DFT results

r2SCAN meta-GGA run on ordered Ga0.25Al0.75P (#215), Rh_Al center, an ordered alloy (remark: the spin is unsure) finished: no. of unpaired electrons for defect charge +2 = 0.0, no. of unpaired electrons for defect charge +1 = 1, no. of unpaired electrons for defect charge -1 = 3, Rh local moment for q = +1 (PAW sphere) = 0.38 μB, Rh local moment for q = -1 (PAW sphere) = 1.35 μB
r2SCAN+rVV10 run on clean InN(0001)-(2×2) with In adatoms, reaction SiH2Cl2(g) → SiH2Cl* + Cl* (dissociative adsorption; SiH2Cl goes to the In adatom and Cl to the In rest atom) at an adatom and the nearest rest atom (bare In and bare In), 1.30 nm² cell (remark: not checked against measurements) finished: adsorption energy before reaction, E(adsorbed) − E(separated) = -0.59 eV